PBEsol predicts that the (110) surface plane of half-Heusler NiMnSb (F-43m) (4.1 Å film) (remark: doubtful: the average over energy may be far from the value at the Fermi level itself, and can even change the other way) has a spin polarisation near the Fermi level of 63.72 %. PBE predicts that the (11-20) surface plane of Co-Cu-Al compound CoCuAl (P3m1) (6.7 Å film) has a spin polarisation near the Fermi level of -37.24 % and a largest spin moment on one atom of 1.574 μB.